crystal & space group & case & theory & remark & surface energy [J m-2] \\
\hline
(010)-oriented monoclinic AuCuF6 surface & P21/c, monoclinic & thickness t = 11.0 Å & HISS & doubtful: it includes the strain energy of another functional's geometry & -0.13 \\